ordered Mg0.5Cd0.5Cl2, two-dimensional crystal
functional: PBEsol
electron affinity: 3.64 eV

orthorhombic In2AlPAs2(010) [Imm2], t_film = 12.5 Å
functional: SCAN
electron affinity: 3.81 eV

cubic magnesium oxide (MgO) [Fm-3m], (110) slab, t_film = 11.9 Å
functional: PBEsol
electron affinity: 2.54 eV
expt.: MgO (Fm-3m): electron affinity = 1.2 eV

tetragonal Hg2MgS2Se(100) [I-4m2], t_film = 8.4 Å
functional: revPBE+D3(BJ)
electron affinity: 4.48 eV

NaCl-type potassium iodide(001), t_film = 14.4 Å
functional: HSE06@PBE
electron affinity: 1.62 eV
expt.: KI (Fm-3m): electron affinity = 1.1 eV

rhombohedral bismuth sulfide (Bi2S3) [R-3m], two-dimensional crystal, thickness of 2 layers
functional: HSE06@PBE
electron affinity: 5.11 eV

vacancy-ordered double perovskite cesium hexachloroplumbate(IV), (110) slab, t_film = 7.7 Å
functional: HSE06@PBE
electron affinity: 5.54 eV

CdBr2, Ga substituting for Cd in a sheet, 1 in 12
functional: r²SCAN
electron affinity: 4.98 eV

Cd2I2BrCl, sheet
functional: r²SCAN
electron affinity: 3.74 eV

PbFCl-type zirconium oxysulfide(100), t_film = 19.9 Å
functional: PBE
electron affinity: 4.76 eV

tetragonal ordered Sc0.8In0.2N(110) [I4/mmm], t_film = 4.6 Å
functional: revPBE
electron affinity: 2.35 eV

rhombohedral CdBe4S3Se2(11-20) [R3m], t_film = 7.2 Å
functional: LAK
electron affinity: 3.13 eV

triclinic MnSb2F12 [P-1], two-dimensional crystal, thickness of 2 layers
functional: HSE06
electron affinity: 5.45 eV

Na2Te [Fm-3m], (110) surface, 15.5 Å film
functional: HSE06@PBE
electron affinity: 2.46 eV

trigonal ordered In0.5Ga0.5P0.5Sb0.5(11-20) [P3m1], t_film = 8.4 Å
functional: PBE
electron affinity: 3.81 eV

wurtzite indium nitride(10-10), t_film = 9.2 Å
functional: PBEsol
electron affinity: 4.84 eV
expt.: InN (P63mc): electron affinity = 5.8 eV (approximate value)

rhombohedral zirconium nitride chloride (ZrNCl) [R-3m], two-dimensional crystal, thickness of 2 layers
functional: r2SCAN+D3(BJ)
electron affinity: 4.72 eV

rhombohedral ordered Cd0.5Zn0.5Te(11-20) [R3m], t_film = 6.8 Å
functional: PBE
electron affinity: 3.71 eV

trigonal AuAsTe2(11-20) [P3m1], t_film = 4.7 Å
functional: PBE
electron affinity: 4.32 eV

As3Sb3Se4Te5, two-dimensional crystal
functional: PBE
remark: doubtful
electron affinity: 4.14 eV

tetragonal ordered InP0.6As0.4(100) [I-4m2], t_film = 4.2 Å
functional: PBE+D3(BJ)
electron affinity: 3.65 eV

trigonal In3P2As(11-20) [P3m1], t_film = 4.2 Å
functional: PBE
electron affinity: 3.64 eV

orthorhombic ordered Ge0.25Si0.75(010) [Pmc21], 13.4 Å thick hydrogen-passivated film
functional: PBEsol
electron affinity: 3.78 eV

monoclinic yttrium scandium nitride (YScN2) [C2/m], (010) slab, t_film = 6.6 Å
functional: PBEsol
electron affinity: 2.17 eV